Simulation summary

With r2SCAN meta-GGA, we obtain for BaIr₂Ga₅ [Immm] (shear strain of +1.5% between the [001] and [100] directions) a DOS within ~0.2 eV of EF of 0.394 states/eV per atom, a strain energy Es of 0.373 meV/atom and a shear stress σs of 0.394 GPa.
Calculations on NaAg2AlF6 [Fm-3m] (at 4.5 GPa) with GLLB-SC yield a calculated minimum direct band gap of 5.763 eV.
With RS-DDH, we obtain for Ag₂TaNbO₆ [R3] a calculated energy band gap of 3.50 eV.
With r2SCAN meta-GGA, we obtain for NbRuIrCu [Pmmm] (-1.2% biaxial strain in the (001) plane) a DOS within ~0.2 eV of EF of 0.897 states/eV per atom, a mean magnitude of the group velocity on the Fermi surface of 2.852 10⁵ m/s, a strain energy Es of 4.708 meV/atom and a mean in-plane stress (negative in compression) of -4.438 GPa.